HSE06 ΔSCF on r²SCAN+rVV10 geometries run on (101) face of alpha-cristobalite SiO₂ carrying 4.9 hydroxyls per square nanometre as single silanols, C atom (in C3H9O4Si; bonded to 3 H and C) of the adsorbed product of the step O-SiHMe(OEt)* + O3 → O-SiMe(OEt)(OOOH)* (earlier: SiHMe(OEt)2 binds at O-H and loses OEt as EtOH), coverage 0.61 × 10¹⁴ cm⁻² (remark: its lab check passed, but had no case like this; the product may have lower forms) finished: binding energy Eb of the carbon 1s level with respect to the vacuum level of the surface without adsorbates (calibrated to one measured line) = 290.55 eV
r²SCAN ΔSCF on r²SCAN+rVV10 geometries run on hydroxylated monoclinic HfO₂(-111) surface (2.3 terminal OH/nm², 2.3 bridging OH/nm²), C atom (in a molecule with no bond to the surface; bonded to 3 H and C; one of 2 alike) of intact adsorbed Ru(EtCp)2, coverage 0.76 × 10¹⁴ cm⁻² (remark: its lab check passed, but had no case like this) finished: binding energy Eb of the carbon 1s level with respect to the vacuum level of the surface without adsorbates (calibrated to one measured line) = 289.82 eV